Simulation summary

| Compound | Symmetry | System | Theory | Remark | Surface energy σ [J/m^2] |
|---|---|---|---|---|---|
| (101)-oriented tetragonal Ag2ZnSiTe4 surface | I-42m | - | r2SCAN+rVV10 | - | 0.40 |
| orthorhombic AgBi3 intermetallic | Imm2 | (141) facet | r2SCAN+D4 | - | 0.43 |
| hexagonal Ti2Ni3Si (titanium nickel silicide) | P63/mmc | (11-22) facet | DFT-r2SCAN | - | 2.37 |
| (201)-oriented orthorhombic Gd2(CN2)NI surface | Cmmm | - | DFT-r2SCAN | - | 0.55 |
| (111)-oriented Cr3Si-type V3As surface | - | - | DFT-PBEsol | - | 2.64 |
| Mn5GeSi2 | Amm2 | (100) surface | r2SCAN+rVV10 | - | 1.80 |
| orthorhombic Hf2Pd2Au intermetallic | Cmcm | (110) facet | DFT (LDA) | - | 2.02 |
| ZnAl2Te4 | I-4 | (110) surface | DFT-r2SCAN | may be polar | 0.49 |
| monoclinic Zr5Co4Ni intermetallic | C2/m | (100) facet | DFT-r2SCAN | - | 1.60 |
| monoclinic Mn2Al2As (manganese aluminum arsenide) | C2/m | (201) facet | DFT-r2SCAN | - | 1.08 |
| (01-18)-oriented rhombohedral Zr4C3N surface | R-3m | - | r2SCAN+rVV10 | - | 1.92 |
| tetragonal AgVN2 (silver vanadium nitride) | I-42d | (110) facet | DFT-r2SCAN | - | 1.64 |
| (20-1)-oriented monoclinic germanium monophosphide surface | - | - | r2SCAN+rVV10 | - | 0.16 |
| rhombohedral Co3Ru4 intermetallic | R-3m | (21-37) facet | DFT-r2SCAN | - | 2.29 |
| orthorhombic Zr4PdCu3 intermetallic | Pmm2 | (110) facet | DFT-r2SCAN | - | 1.68 |
| hexagonal Mg2BiN (magnesium bismuth nitride) | P63/mmc | (10-12) facet | DFT-r2SCAN | perhaps lowered by a distortion | 0.80 |